Computed values

According to HSE06 hybrid DFT, a random alloy of Sc1.5In0.5Ge2O7 (space group No. 12) has a calculated band gap Eg of 5.31 eV.
At the HSE06 hybrid DFT level, a random alloy of Ba1.5Sr0.5ZnWO6 (space group No. 225) shows a calculated band gap Eg of 4.51 eV.
According to r2SCAN meta-GGA, Ti6N5 (space group No. 12) has a calculated band gap Eg of 0.00 eV.
According to HSE06 hybrid DFT, a random alloy of CdSe0.486S0.514 (space group No. 216) has a calculated band gap Eg of 1.79 eV.
At the HSE06 hybrid DFT level, a random alloy of AgGaS0.75Se1.25 (space group No. 122) shows a calculated band gap Eg of 1.67 eV.
According to HSE06 hybrid DFT, a random alloy of Ti0.95Zr0.05O2 (space group Pbca) has a calculated band gap Eg of 3.91 eV. When undoped Ti0.95Zr0.05O2 (alloy, rutile, P42/mnm) is measured, the optical gap is 2.81 eV (ceramic, diffuse reflectance Tauc plot).
According to HSE06 hybrid DFT, a random alloy of Ge0.743Pb0.257Te (space group No. 160) has a calculated band gap Eg of 0.94 eV.
According to HSE06 hybrid DFT, a random alloy of CdSe0.1Te0.9 (space group P63mc) has a calculated band gap Eg of 1.55 eV.
According to HSE06 hybrid DFT, a random alloy of ZnSiAs0.75P1.25 (space group No. 122) has a calculated band gap Eg of 1.82 eV.
At the r2SCAN+rVV10 level, LaSbOTe2 (space group P4/nmm) shows a calculated band gap Eg of 0.00 eV.
At the r2SCAN meta-GGA level, tetragonal scheelite bismuth vanadium tetraoxide (space group No. 88) shows a calculated band gap Eg of 2.42 eV.
According to r2SCAN+rVV10, Hf2NbSe6 (space group No. 12) has a calculated band gap Eg of 0.00 eV.
At the HSE06 hybrid DFT level, a random alloy of MgSe0.244S0.756 (space group No. 216) shows a calculated band gap Eg of 4.17 eV.
At the HSE06 hybrid DFT level, a random alloy of CdSnAsP (space group No. 122) shows a calculated band gap Eg of 0.78 eV.
At the HSE06 hybrid DFT level, a random alloy of Ba0.095Pb0.905TiO3 (space group No. 99) shows a calculated band gap Eg of 3.13 eV.
At the HSE06 hybrid DFT level, a random alloy of AlNb0.9Ta0.1O4 (space group No. 12) shows a calculated band gap Eg of 5.12 eV.